Formula	Case	Theory	Remark	Result
Ru(0001) (clean surface)	reaction Ru(EtCp)2 → C14H17Ru* + H* (by C-H scission; Ru(EtCp)2 = bis(ethylcyclopentadienyl)ruthenium) at a full inhibitor layer of ethanethiol (bound by EtSH → C2H5S* + ½ H2; 6.3 per nm²), less one molecule per cell,, 1.57 nm² cell	r²SCAN+rVV10	an unconfirmed saddle	C–H distance between the reacting atoms in the transition state 1.58 Å; H–Ru distance between the reacting atoms in the transition state 1.71 Å; C–Ru distance between the reacting atoms in the transition state 2.30 Å
[Ti(H2O)7]⁴⁺(aq)	capped trigonal prismatic, singlet	ωB97M-V/SMD//B3LYP-D4 with no outer waters	-	minimum Ti–water Wiberg bond order 0.46; largest Wiberg index between titanium and any aqua ligand 0.56